Simulation summary

HfTeSe4 (space group C2/m) was studied in DFT (LDA), where its B_0 equals 46 GPa. Y5AgSe8 (space group I-4) (applied [001]–[100] shear of +1.12%) was studied in DFT-PBEsol, where its photon energy at which the absorption coefficient reaches 10 μm⁻¹ equals 1.990 eV, its reflectivity R(λ = 589 nm) equals 39.60 %, its index of refraction n for 589 nm light equals 4.296, its optical extinction coefficient at a wavelength of 589 nm equals 0.635, its index of refraction n for 193 nm light equals 1.778 and its optical extinction coefficient at a wavelength of 193 nm equals 2.253. Within rev-vdW-DF2, CuAsS4 (space group C2/m) is found to have a mean atomic volume of 18.4 Å³ per atom. Cs2LiCrF6 (space group P-3m1) was studied in DFT-PBEsol, where its B_0 equals 27 GPa. HfZr3P4 (space group P-6m2) was studied in DFT-PBEsol, where its heat of formation equals -1.46 eV per atom. Within DFT-HSE06, ordered YSc0.5Ga0.5N2 (space group Cmmm) is found to have a heat of formation of -1.34 eV per atom. ScGaNb2O8 (space group P-1) (+1.5% biaxial strain in the (010) plane) was studied in DFT-r2SCAN, where its lattice constant a equals 4.795 Å, its b lattice parameter equals 5.558 Å, its c equals 10.20 Å, its volumetric mass density equals 5.234 g cm⁻³, its average distance from each atom to its closest neighbor equals 1.940 Å and its shortest Ga nearest-neighbour distance equals 1.973 Å. CrCo2PdN (space group P4/mmm) (+1.6% strain applied along the [001] axis) was studied in DFT-r2SCAN (remark: doubtful: two programs disagree under PBEsol), where its c equals 3.998 Å, its shortest Cr nearest-neighbour distance equals 1.999 Å and its longest center-to-vertex distance in the Cr coordination polyhedron equals 1.999 Å.